- ZnSeO4 (space group I-4), (001) surface: r²SCAN surface energy 0.51 J/m2
- HfTi3PtB7 (space group P-3m1): r²SCAN bulk modulus 241 GPa
- SrCu2GeSe4 (space group Ama2), (010) surface: r²SCAN surface energy 0.48 J/m2
- Nd4SmTbTa2N8 (space group C2/m): r²SCAN shear modulus 123 GPa, Young's modulus 303 GPa
- Ta₁₀Ni₂Rh₃(201) slab (space group Pnnm), NM calculation: r²SCAN work function 4.09 eV
- CrV₃O₉ (space group P6₃/mmc): r²SCAN density 2.32 g/cm³, energy above competing phases 28 meV/atom, cohesive energy 5.79 eV/atom
- Mg₆ZnIn₅ (space group P2/m), interstitial hydrogen (Hᵢ): r²SCAN binding energy of one added H atom -0.36 eV, volume that one added H atom takes up 5.3 Å³, change of the cell's net moment with one H atom added 0.00 μB
- tolovkite (IrSbS) (space group P213): HSE computed band gap 2.20 eV
- K₄Li₃Tl₂Ga₃F₁₈ (space group P3̄m1): r²SCAN shear modulus 26 GPa, Young's modulus 68 GPa
- chalcopyrite CuInS2 (space group I-42d), (111) surface: r²SCAN (remark: may be polar) surface energy 0.63 J/m2
- rock-salt MgS (space group Fm-3m): HSEsol formation energy -1.63 eV/atom; vs measured: formation enthalpy -346 kJ/mol (298.15 K)
- dierbium trisulfide (Er₂S₃) (space group Pnma): r²SCAN formation energy -2.38 eV/atom
- K₄MgCl₆ (space group R3̄c): r2SCAN+rVV10 volume 27.1 Å³/atom
- YMnTi₂O₆ (space group P4₂/nmc): r²SCAN density 5.12 g/cm³, energy above competing phases 44 meV/atom, cohesive energy 6.55 eV/atom, states at Fermi level 0.26 per eV per atom
- barium indium oxide (Ba₂In₂O₅) (space group Pbam): PET-MAD corrected by r2SCAN+U, by classical dynamics activation energy of O's diffusion with 2% of its sites empty, in dynamics under a potential corrected by DFT 0.92 eV, log10 of O's tracer diffusion coefficient (or its upper limit) at 1200 K with 2% of its sites empty, in dynamics under a potential corrected by DFT -6.40 cm²/s, log ionic conductivity of O (or its upper limit) at 1200 K with 2% of its sites empty -0.88 log₁₀ of S/cm
- SnH₆C₂P₂O₆ (space group P6₃): r2SCAN+rVV10 net magnetic moment 0.00 μB/atom